First-principles data

r2SCAN meta-GGA gives Ni substituting for Ag at the (111) coherent twin boundary in silver in Fm-3m (remark: this method missed its lab check) a Δγ per 1% of sites (dilute random solution estimate) of 0.7 mJ/m².

r2SCAN meta-GGA gives Fe on Zr's site at the I2 stacking fault on (0001) in Zr in P63/mmc (remark: this method missed its lab check) a Δγ per 1% of sites (dilute random solution estimate) of -9.1 mJ/m².

r2SCAN meta-GGA predicts that Ir_Pt at the (111) intrinsic stacking fault in platinum in Fm-3m (remark: this method missed its lab check) has a Δγ per 1% of sites (dilute random solution estimate) of 0.6 mJ/m².

r2SCAN meta-GGA predicts that In_Ir at the (111) intrinsic stacking fault in iridium in Fm-3m (remark: this method missed its lab check) has a Δγ per 1% of sites (dilute random solution estimate) of -20.2 mJ/m².